First-principles data

compound  symmetry  system  functional  remark  result
Si  Fd-3m, #227  Co_i at the 90° Shockley partial, Burgers vector 1/6⟨112⟩, line along ⟨110⟩, glide plane (111), core structure: glide set, with the single-period reconstruction, one defect per 15.4 Å of line  HSE06 on r2SCAN geometries  not checked against measurements  thermodynamically stable defect charge state at the core, midgap Fermi level 0.00 e; most stable charge state in the bulk with the Fermi level at mid-gap 1 e; core-site defect level (+1/0) above bulk Ev 0.55 eV; +1/0 charge-state transition energy in the bulk crystal, away from the dislocation, referenced to the bulk valence band edge 1.13 eV
amorphous Ga2O3  -  O atom (bonded to 4 Ga at 1.96 to 2.06 Å), defect-free, quenched sample 6  DFT-r2SCAN  such values missed their lab check; a learned potential made the glass  C_Q(¹⁷O) -1.85 MHz; ηQ 0.46
second intermediate in the aqueous cleavage of the Si-O bond of Si(CH3)2(OH)-OH (a cluster model of a low-k organosilicate) by water  -  3 further explicit waters, in pure water, associative path; at this point: adduct  B3LYP-D4/C-PCM  -  Si–O distance to the leaving group 1.771 Å
Hf,C-codoped wurtzite AlN with 2.08% of the cation sites occupied by Hf and 2.08% of the anion sites by C  -  stress-free, one quasi-random Al47HfCN47 cell, uniform polarization reversal through the layered hexagonal structure  HSE06 on r2SCAN+rVV10 geometries  -  calculated E_gap (at the transition state) 4.48 eV
4H-SiC(11-20) with 14.9 S per nm² adsorbed onto the initially bare surface  -  removal of one surface atom as CS2(g), 1.07 nm² cell  rev-vdW-DF2//r2SCAN+rVV10  not checked against measurements; a rebuilt layer, which a real surface needn't reach; an upper bound  minimum removal energy over the sites sampled, any ligands coming from the surface 2.83 eV
reaction Ir(MeCp)(cod)* → Ir(MeCp)* + cod* on Ir(111) precovered with 7.4 O per nm²  -  1.61 nm² cell, cod: 1,5-cyclooctadiene  harmonic transition-state theory on r2SCAN+rVV10//rev-vdW-DF2  the same calculation in rev-vdW-DF2 missed its lab check on clean surfaces' barriers; includes a transfer of charge that depends on the cell, and is probably overstated; DFT didn't follow the whole path; may be too fast, as any rise to the separated fragments isn't counted  log10 of the rate constant of the forward reaction in s⁻¹ at 200 °C -5.8; log10 of the rate constant of the forward reaction in s⁻¹ at 300 °C -2.4; log10 of the rate constant of the forward reaction in s⁻¹ at 400 °C 0.1
bare Cu(110) substrate  -  ordered monolayer of the thiol C12H26S (R-SH → RS* + ½ H2, R = dodecyl)  r2SCAN+rVV10 on rev-vdW-DF2 geometries  this kind of calculation missed its lab check; without the metal adatoms that real thiolates bind  grafting density giving the lowest per-molecule energy (of 3.72, 4.46 and 5.58) 4.46 molecules/nm²
amorphous In-Zn oxide (In:Zn = 5:1)  -  nearest metal to an H on metal at an O vacancy holding two H (charge +2)  HSE06 on r2SCAN geometries  such values missed their lab check, which had only other elements; a learned potential made the glass; some sites include a lasting rearrangement of the glass  ¹¹⁵In C_Q magnitude (mean of 4 In sites) 179 MHz; minimum magnitude of the ¹¹⁵In quadrupolar coupling constant C_Q over 4 In sites 125 MHz; max abs(C_Q) for ¹¹⁵In over 4 sites where that atom is In 290 MHz; standard deviation (1σ) of the magnitude of the ¹¹⁵In quadrupolar coupling constant C_Q over 4 In sites 76 MHz
amorphous In-Ga-Zn-O (In:Ga:Zn = 1:1:4)  -  O atom (bonded to 4 Zn; 3.41 Å from the defect) at an O vacancy with one H 2.1 Å away (charge -1; as H on metal; the missing O was bonded to 1 Ga and 2 Zn; the metals nearest to the vacant site are Ga at 1.5 Å, Zn at 1.6 Å, Zn at 1.9 Å, Ga at 3.3 Å and Zn at 3.4 Å)  DFT-r2SCAN  not checked against measurements; a learned potential made the glass; it may ionize in a larger cell; metals trap two of the electrons, and in HSE06 such forms are almost never as stable as charge +1; without the cell's charged background, about 0.2 eV higher per unit of positive charge; with the core hole its sign may differ  ΔEB(O 1s, initial state) with respect to the pristine-film O average -0.15 eV; O 1s binding energy shift without final-state effects, relative to the same atom in the absence of the defect -0.16 eV
AlH2(a) → AlH(a) + H(a) on the Al-terminated (100) face of NiAl  -  -  harmonic transition-state theory on optB88-vdW//rev-vdW-DF2  the same calculation in rev-vdW-DF2 missed its lab check on barriers  log10 of the rate constant of the forward reaction in s⁻¹ at 200 °C 9.7; log10 of the rate constant of the forward reaction in s⁻¹ at 300 °C 10.2; log10 of the rate constant of the forward reaction in s⁻¹ at 400 °C 10.6; log10 of the reverse reaction rate per site in s⁻¹ at unit coverages and 300 °C 7.2
SiH2N(CH3)2–H bond-breaking step SiH3N(CH3)2* → SiH2N(CH3)2* + H* on Si-terminated t-WSi2(112) with 4.0 N(CH3)2 nm⁻² preadsorbed  -  1.24 nm² cell  RPBE//rev-vdW-DF2  -  ETS − E(gas-phase reactant) 2.44 eV
the gas-phase protolysis GeH3NH2 + NH3 → GeH2(NH2)2 + H2  -  -  transition-state theory with Eckart tunneling on PBE0-D3(BJ)//ωB97X-D3(BJ)  the same calculation in ωB97M-V missed its lab check on rates  log10 of the high-pressure-limit rate constant (cm³ molecule⁻¹ s⁻¹) at 100 °C -36.7; log10 of the high-pressure-limit rate constant (cm³ molecule⁻¹ s⁻¹) at 200 °C -31.9; log10 of the high-pressure-limit rate constant (cm³ molecule⁻¹ s⁻¹) at 300 °C -28.7; log10 of the high-pressure-limit rate constant (cm³ molecule⁻¹ s⁻¹) at 400 °C -26.4
pristine (-111) facet of m-ZrO2  -  B atom (bonded to 3 F, and to O of the surface) of intact adsorbed BF3, coverage 0.75 per nm²  HSE06 ΔSCF on r2SCAN+rVV10 geometries  its lab check passed, but had no case like this  binding energy Eb of the boron 1s level with respect to the vacuum level of the surface without adsorbates (calibrated to one measured line) 198.91 eV
reaction SiH4* + Cl* → SiH3* + HCl* on Si-terminated PtSi(011) (axes b < a < c) precovered with 6.3 Cl per nm²  -  1.58 nm² cell  rev-vdW-DF2  this method missed its lab check on clean surfaces' barriers; only an estimate, as no saddle converged  transition-state destabilisation relative to the clean surface, both energies referenced to the gas (positive = less stable) 0.72 eV
ordered Hf0.5Zr0.5O2  Pc, #7  pair made of a Ta dopant on a Hf site and interstitial H, polar orthorhombic phase, Hf and Zr in alternate (001) planes, charge -2, atom: Ta with 1 H at 1.79 Å and 6 O at 2.07 to 2.27 Å, part of the defect  HSE06 ΔSCF on r2SCAN geometries  such values missed their lab check, which had only other elements; the frozen core may make Ta's shifts 10 to 20% too large  Ta 4f binding energy minus that of tantalum substituting for hafnium in charge state +1 -2.96 eV
gaseous IrCp(CO)  -  name: carbonyl(cyclopentadienyl)iridium  binary-encounter-Bethe (BEB) theory on G0W0 levels//ωB97X-D3(BJ)  not checked against measurements; a ground state's spin is unsure  total electron ionization cross section at 8 eV 0.166 Å²; total electron ionization cross section at 10 eV 1.15 Å²; total electron ionization cross section at 12 eV 2.66 Å²; total electron ionization cross section at 15 eV 5.04 Å²; total electron ionization cross section at 20 eV 9.60 Å²; total electron ionization cross section at 30 eV 16.1 Å²